{"formula": "half-Heusler ErPtSb(311) slab", "case": "terminated by half a plane of Er over Pt, from the bulk band edges", "xc": "HSE06 hybrid DFT", "remark": "4f levels left out", "IP [eV]": 3.55}
{"formula": "diamond-cubic Ge", "case": "In(Ge)–S(Ge) pair", "xc": "r2SCAN meta-GGA", "complex binding energy for In(Ge)⁻ + S(Ge)²⁺ -> (In(Ge)–S(Ge))⁺ (positive if bound) [eV]": 1.27}